crystal	system	functional	remark	quadrupole coupling C_Q of ¹¹⁵In [MHz]
low-density amorphous InGaZnO₄ (5.53 g/cm³)	In atom (bonded to 4 O and 1 H; to 5 O without the defect; 2.32 Å from the defect) at an O vacancy holding two H (charge +2; as one H on metal and a hydroxyl; the missing O was bonded to 4 In; nearest metals In at 2.3 Å, In at 2.3 Å, In at 2.3 Å, In at 2.6 Å and Ga at 3.6 Å)	LAK on r²SCAN geometries	such values missed their lab check, which had only other elements; a learned potential made the glass	262